Computed values

compound	space group	theory	remark	formation energy [eV/atom]
LiBeSb	P63mc	DFT (r2SCAN)	-	-0.34
Co<sub>2</sub>MoTi	Cmmm, #65	LAK	-	0.19
ordered Ga<sub>0.5</sub>Al<sub>0.5</sub>As	C2/m, #12	SCAN	doubtful: it includes the strain energy of another functional's geometry	-0.29
La<sub>2</sub>Rh	R-3m, #166	optB88-vdW	-	-0.53
AlW	I4<sub>1</sub>/amd, #141	hybrid DFT (HSE06)	doubtful: it includes the strain energy of another functional's geometry	-0.04
CuS<sub>3</sub>Sr<sub>2</sub>	Immm, #71	SevenNet-l3i5 (machine-learned potential)	-	-1.41
AsIn<sub>7</sub>P<sub>2</sub>Sb<sub>4</sub>	R3m, #160	DFT (r2SCAN)	-	-0.25
LiIn2BiI6	R3	optB86b-vdW	doubtful: it includes the strain energy of another functional's geometry	-0.87
HfWMo2S8	C2	rVV10	-	-1.00
Al<sub>2</sub>MgZn<sub>2</sub>	I4/mmm, #139	hybrid DFT (HSE06)	-	-0.01
Al<sub>3</sub>As<sub>5</sub>GaIn	Imm2, #44	BEEF-vdW	-	-0.39
AlAsGaSb	Pmc2<sub>1</sub>, #26	hybrid DFT (HSE06)	-	-0.37
AgIF6	Fm-3m	DFT (PBEsol)	-	-1.46
Al<sub>3</sub>Co<sub>2</sub>Cu<sub>3</sub>NiZn<sub>3</sub>	Cmm2, #35	SevenNet-0 (machine-learned potential)	-	-0.29
Co<sub>4</sub>NiTa	F-43m, #216	DFT (PBEsol)	-	-0.11
BIMg<sub>2</sub>N<sub>2</sub>	C2/c, #15	SCAN+rVV10	-	-1.22